{"compound": "SrPtCuZn", "space_group": "R3m", "method": "HISS+SOC", "density of states N(E) averaged over approximately E_F ± 0.2 eV [states/eV per atom]": 0.350, "mean magnitude of the group velocity on the Fermi surface [10⁵ m/s]": 7.118}